Calculated properties

Task: estimate the r2SCAN+rVV10 result for monoclinic Bi4As3S (Pm).
Answer: 6s-projected electron count per Bi site in the occupied bands 1.9, E_F-referenced center of mass of the occupied Bi 6s partial DOS -11.34 eV, 6p-projected electron count per Bi site in the occupied bands 2.6, 4s-projected electron count per As site in the occupied bands 1.8, E_F-referenced center of mass of the occupied As 4s partial DOS -11.10 eV and 4p-projected electron count per As site in the occupied bands 3.6

Q: What does r2SCAN+rVV10 give for InSnTe3 (C2/m)?
A: The 5s-projected electron count per In site in the occupied bands is 1.2, the E_F-referenced center of mass of the occupied In 5s partial DOS is -5.66 eV, the 5p-projected electron count per In site in the occupied bands is 1.7, the 5s-projected electron count per Sn site in the occupied bands is 1.6, the E_F-referenced center of mass of the occupied Sn 5s partial DOS is -6.83 eV and the 5p-projected electron count per Sn site in the occupied bands is 2.1.

Task: estimate the r²SCAN result for RbAgYF5 (C2/c).
Answer: 4p-projected electron count per Rb site in the occupied bands 6.0, rubidium 4p band centre (filled states only, valence band top at zero) -8.93 eV, 4d-projected electron count per Ag site in the occupied bands 9.9, silver 4d band centre (filled states only, valence band top at zero) -0.74 eV, 4d-projected electron count per Y site in the occupied bands 1.0 and yttrium 4d band centre (filled states only, valence band top at zero) -4.04 eV

Task: estimate the r²SCAN result for orthorhombic La4Ir2Sb (Cmcm).
Answer: 5d-projected electron count per La site in the occupied bands 2.0, E_F-referenced center of mass of the occupied La 5d partial DOS -2.38 eV, 4f-projected electron count per La site in the occupied bands 0.2, E_F-referenced center of mass of the occupied La 4f partial DOS -2.09 eV, 5d-projected electron count per Ir site in the occupied bands 8.0 and E_F-referenced center of mass of the occupied Ir 5d partial DOS -2.62 eV

Task: estimate the r²SCAN result for hexagonal MoSi2.
Answer: 4d-projected electron count per Mo site in the occupied bands 5.7, molybdenum 4d band centre (filled states only, valence band top at zero) -3.57 eV, 3p-projected electron count per Si site in the occupied bands 2.6 and silicon 3p band centre (filled states only, valence band top at zero) -5.47 eV

Q: What does r²SCAN give for tetragonal Ba3Sc2Cr2As2O5 (I4/mmm)?
A: The 4s-projected electron count per As site in the occupied bands is 1.7, the E_F-referenced center of mass of the occupied As 4s partial DOS is -10.63 eV, the 4p-projected electron count per As site in the occupied bands is 4.2, the E_F-referenced center of mass of the occupied As 4p partial DOS is -2.64 eV, the 2p-projected electron count per O site in the occupied bands is 5.1 and the E_F-referenced center of mass of the occupied O 2p partial DOS is -3.57 eV.

Task: estimate the r2SCAN+rVV10 result for monoclinic RbCeRhS3 (P21/m).
Answer: 4p-projected electron count per Rb site in the occupied bands 6.0, E_F-referenced center of mass of the occupied Rb 4p partial DOS -11.29 eV, 5d-projected electron count per Ce site in the occupied bands 2.1, 4f-projected electron count per Ce site in the occupied bands 1.1, E_F-referenced center of mass of the occupied Ce 4f partial DOS -1.13 eV and 4d-projected electron count per Rh site in the occupied bands 8.1

Task: estimate the r2SCAN+U result for Sr2VO4 (Pna21).
Answer: 3d-projected electron count per V site in the occupied bands 3.1, vanadium 3d band centre (filled states only, valence band top at zero) -4.22 eV, 2p-projected electron count per O site in the occupied bands 5.1 and oxygen 2p band centre (filled states only, valence band top at zero) -4.19 eV

Task: estimate the r²SCAN result for La2Co4AlGe3 (P-4m2).
Answer: 3p-projected electron count per Al site in the occupied bands 2.1, E_F-referenced center of mass of the occupied Al 3p partial DOS -3.37 eV, 4s-projected electron count per Ge site in the occupied bands 1.4, E_F-referenced center of mass of the occupied Ge 4s partial DOS -8.93 eV, 4p-projected electron count per Ge site in the occupied bands 3.1 and E_F-referenced center of mass of the occupied Ge 4p partial DOS -3.09 eV

Q: What does r²SCAN give for tetragonal Ba2Pt3AuSi4 (P-4m2)?
A: The 5p-projected electron count per Ba site in the occupied bands is 6.0, the E_F-referenced center of mass of the occupied Ba 5p partial DOS is -12.91 eV, the 5d-projected electron count per Pt site in the occupied bands is 9.0, the E_F-referenced center of mass of the occupied Pt 5d partial DOS is -3.74 eV, the 5d-projected electron count per Au site in the occupied bands is 9.6 and the E_F-referenced center of mass of the occupied Au 5d partial DOS is -5.38 eV.

Task: estimate the r2SCAN+rVV10 result for orthorhombic HgSe (Pmmn).
Answer: 5d-projected electron count per Hg site in the occupied bands 9.9, E_F-referenced center of mass of the occupied Hg 5d partial DOS -6.86 eV, 4p-projected electron count per Se site in the occupied bands 4.9 and E_F-referenced center of mass of the occupied Se 4p partial DOS -2.60 eV

Task: estimate the r2SCAN+U result for trigonal BiCoSeO6 (P-31c).
Answer: 6s-projected electron count per Bi site in the occupied bands 1.8, bismuth 6s band centre (filled states only, valence band top at zero) -8.18 eV, 6p-projected electron count per Bi site in the occupied bands 1.1, bismuth 6p band centre (filled states only, valence band top at zero) -4.59 eV, 3d-projected electron count per Co site in the occupied bands 7.1 and cobalt 3d band centre (filled states only, valence band top at zero) -2.24 eV

Q: What does r²SCAN give for orthorhombic CaSc5Ag6 (Immm)?
A: The 3d-projected electron count per Sc site in the occupied bands is 1.9, the E_F-referenced center of mass of the occupied Sc 3d partial DOS is -1.68 eV, the 4d-projected electron count per Ag site in the occupied bands is 9.8 and the E_F-referenced center of mass of the occupied Ag 4d partial DOS is -5.31 eV.

Q: What does r²SCAN give for tetragonal ScHfIrAu (P4mm)?
A: The 5d-projected electron count per Au site in the occupied bands is 9.5 and the E_F-referenced center of mass of the occupied Au 5d partial DOS is -5.31 eV.

Task: estimate the r²SCAN result for Li6O(AsO4)Br (F-43m).
Answer: 4p-projected electron count per Br site in the occupied bands 5.7 and bromine 4p band centre (filled states only, valence band top at zero) -1.14 eV

Task: estimate the r²SCAN result for Y6Co2Ag (Immm).
Answer: 4d-projected electron count per Y site in the occupied bands 2.1, E_F-referenced center of mass of the occupied Y 4d partial DOS -1.37 eV, 3d-projected electron count per Co site in the occupied bands 7.9, E_F-referenced center of mass of the occupied Co 3d partial DOS -1.78 eV, 4d-projected electron count per Ag site in the occupied bands 9.7 and E_F-referenced center of mass of the occupied Ag 4d partial DOS -5.04 eV

Q: What does r2SCAN+U give for monoclinic Rb3Ca2PuO6 (C2/m)?
A: The 2p-projected electron count per O site in the occupied bands is 5.1 and the oxygen 2p band centre (filled states only, valence band top at zero) is -1.79 eV.

Q: What does r2SCAN+U give for orthorhombic Ag2Ni2O5 (Fmmm)?
A: The 4d-projected electron count per Ag site in the occupied bands is 9.5, the E_F-referenced center of mass of the occupied Ag 4d partial DOS is -3.70 eV, the 3d-projected electron count per Ni site in the occupied bands is 8.1, the E_F-referenced center of mass of the occupied Ni 3d partial DOS is -3.69 eV, the 2p-projected electron count per O site in the occupied bands is 4.9 and the E_F-referenced center of mass of the occupied O 2p partial DOS is -3.71 eV.

Q: What does r²SCAN give for hexagonal Sc10Sn3As3 (P-62m)?
A: The 4s-projected electron count per As site in the occupied bands is 1.6, the E_F-referenced center of mass of the occupied As 4s partial DOS is -11.62 eV, the 4p-projected electron count per As site in the occupied bands is 4.0 and the E_F-referenced center of mass of the occupied As 4p partial DOS is -3.63 eV.

Q: What does r²SCAN give for GaAsO4 (C2221)?
A: The 4p-projected electron count per As site in the occupied bands is 1.2, the arsenic 4p band centre (filled states only, valence band top at zero) is -4.24 eV, the 2p-projected electron count per O site in the occupied bands is 4.9 and the oxygen 2p band centre (filled states only, valence band top at zero) is -1.89 eV.

Q: What does r2SCAN+rVV10 give for NaTlCa2Cl8 (P2/m)?
A: The 6s-projected electron count per Tl site in the occupied bands is 1.0, the thallium 6s band centre (filled states only, valence band top at zero) is -5.80 eV, the 6p-projected electron count per Tl site in the occupied bands is 1.3, the 3p-projected electron count per Cl site in the occupied bands is 5.6 and the chlorine 3p band centre (filled states only, valence band top at zero) is -1.17 eV.

Q: What does r²SCAN give for tetragonal Sr2CuGe2O7 (P-421m)?
A: The 3d-projected electron count per Cu site in the occupied bands is 9.2, the copper 3d band centre (filled states only, valence band top at zero) is -1.84 eV, the 4s-projected electron count per Ge site in the occupied bands is 0.5, the germanium 4s band centre (filled states only, valence band top at zero) is -7.77 eV, the 4p-projected electron count per Ge site in the occupied bands is 1.0 and the germanium 4p band centre (filled states only, valence band top at zero) is -4.84 eV.

Q: What does r²SCAN give for Mg2Pd6B (Fm-3m)?
A: The 4d-projected electron count per Pd site in the occupied bands is 9.4, the E_F-referenced center of mass of the occupied Pd 4d partial DOS is -2.76 eV, the 2p-projected electron count per B site in the occupied bands is 2.3 and the E_F-referenced center of mass of the occupied B 2p partial DOS is -4.89 eV.

Q: What does r²SCAN give for cubic PdGaAl (F-43m)?
A: The 3p-projected electron count per Al site in the occupied bands is 1.9 and the E_F-referenced center of mass of the occupied Al 3p partial DOS is -3.66 eV.

Q: What does r²SCAN give for Mg3Cu4 (I4/mmm)?
A: The 3d-projected electron count per Cu site in the occupied bands is 9.8 and the E_F-referenced center of mass of the occupied Cu 3d partial DOS is -3.05 eV.

Q: What does r2SCAN+rVV10 give for triclinic Ag2SbTe5 (P-1)?
A: The 5s-projected electron count per Te site in the occupied bands is 1.9, the E_F-referenced center of mass of the occupied Te 5s partial DOS is -11.70 eV, the 5p-projected electron count per Te site in the occupied bands is 4.2 and the E_F-referenced center of mass of the occupied Te 5p partial DOS is -3.43 eV.

Q: What does r²SCAN give for orthorhombic Ba3Zn3Ge2 (Cmcm)?
A: The 5p-projected electron count per Ba site in the occupied bands is 6.0, the E_F-referenced center of mass of the occupied Ba 5p partial DOS is -13.89 eV, the 3d-projected electron count per Zn site in the occupied bands is 10, the E_F-referenced center of mass of the occupied Zn 3d partial DOS is -7.27 eV, the 4s-projected electron count per Ge site in the occupied bands is 1.8 and the E_F-referenced center of mass of the occupied Ge 4s partial DOS is -7.93 eV.

Q: What does r²SCAN give for Li2AgAsO4 (I-42m)?
A: The 4d-projected electron count per Ag site in the occupied bands is 9.9, the silver 4d band centre (filled states only, valence band top at zero) is -1.66 eV, the 4s-projected electron count per As site in the occupied bands is 0.5, the arsenic 4s band centre (filled states only, valence band top at zero) is -9.25 eV, the 4p-projected electron count per As site in the occupied bands is 1.2 and the arsenic 4p band centre (filled states only, valence band top at zero) is -5.78 eV.

Task: estimate the r2SCAN+U result for CoTe6O13 (P-1).
Answer: 2p-projected electron count per O site in the occupied bands 5.0 and oxygen 2p band centre (filled states only, valence band top at zero) -3.20 eV

Task: estimate the r2SCAN+rVV10 result for tetragonal La8GaBi5 (I-4).
Answer: 4p-projected electron count per Ga site in the occupied bands 2.3, E_F-referenced center of mass of the occupied Ga 4p partial DOS -0.96 eV, 6s-projected electron count per Bi site in the occupied bands 1.6, E_F-referenced center of mass of the occupied Bi 6s partial DOS -10.89 eV, 6p-projected electron count per Bi site in the occupied bands 3.6 and E_F-referenced center of mass of the occupied Bi 6p partial DOS -2.48 eV

Task: estimate the r²SCAN result for tetragonal TiFe4Al3 (P4/mmm).
Answer: 3d-projected electron count per Ti site in the occupied bands 2.9, E_F-referenced center of mass of the occupied Ti 3d partial DOS -2.03 eV, 3d-projected electron count per Fe site in the occupied bands 7.0, E_F-referenced center of mass of the occupied Fe 3d partial DOS -1.98 eV, 3p-projected electron count per Al site in the occupied bands 2.4 and E_F-referenced center of mass of the occupied Al 3p partial DOS -3.95 eV

Q: What does r²SCAN give for tetragonal Y2MgSnC (P4/mmm)?
A: The 4d-projected electron count per Y site in the occupied bands is 2.0, the 5s-projected electron count per Sn site in the occupied bands is 1.4, the E_F-referenced center of mass of the occupied Sn 5s partial DOS is -7.47 eV, the 5p-projected electron count per Sn site in the occupied bands is 3.4, the E_F-referenced center of mass of the occupied Sn 5p partial DOS is -2.03 eV and the 2p-projected electron count per C site in the occupied bands is 3.7.